DFT results

Q: What does PBEsol on r2SCAN+rVV10 geometries give for a shorted capacitor of tetragonal (P42/nmc) HfO2 (100) between RuAl(110) electrodes (8 cation planes thick, clamped to the polar phase's lattice, pseudocubic indices, fourfold axis in the plane along the polar phase's long axis, CsCl-type RuAl strained to fit the film, abrupt single-domain model) (remark: not checked against measurements; the film's middle turned polar)?
A: The energy relative to the same capacitor with the film in the polar phase is 22 meV per formula unit.

Q: What does PBEsol on r2SCAN+rVV10 geometries give for (001)-oriented m-HfO2 (P21/c) between two rhodium (110) electrodes shorted to each other (8 cation planes, same lattice as the polar phase, twofold axis a lying along the polar phase's long axis, fcc Rh electrodes strained onto the film, abrupt monodomain) (remark: not checked against measurements)?
A: The energy relative to the same capacitor with the film in the polar phase is -53 meV per formula unit and the areal interface-plus-field energy relative to the polar capacitor is 0.00 J m-2.

Q: What does r2SCAN+rVV10 give for a shorted capacitor of tetragonal (P42/nmc) Hf0.5Zr0.5O2 (100) between O-ended RuO2(100) electrodes (8 cation planes thick, ordered alloy, clamped to the polar phase's lattice, pseudocubic indices, fourfold axis in the plane along the polar phase's long axis, rutile RuO2 strained to fit the film, abrupt single-domain model) (remark: not checked against measurements; an electrode reconstructed; an energy is sensitive to spin; the reference film became distorted at an interface)?
A: The energy relative to the same capacitor with the film in the polar phase is -9 meV per formula unit and the areal interface-plus-field energy relative to the polar capacitor is -0.70 J m-2.